Calculated properties

formula; case; functional; remark; base-10 logarithm of the binding constant K at 25 °C
ligand exchange [Zn(H2O)6]²⁺ + C5H7O2⁻ ⇄ [Zn(C5H7O2)(H2O)4]⁺ + 2 H2O in aqueous medium; ligand, in any protonation state: acetylacetonate; r2SCAN-D4/SMD//B3LYP-D4 with 12 explicit outer waters; "the same calculation in ωB97M-V/SMD missed its lab check; the method's mean absolute error on like measurements is 1.9 log units"; 8.7
the aqueous equilibrium [MoF4(H2O)2]⁻ + F⁻ ⇌ [MoF5(H2O)]²⁻ + H2O; -; LC-ωPBE-D3(BJ)/SMD//B3LYP-D4 with no outer waters; "the same calculation in ωB97M-V/SMD missed its lab check; the method's mean absolute error on like measurements is 8.8 log units"; 10.2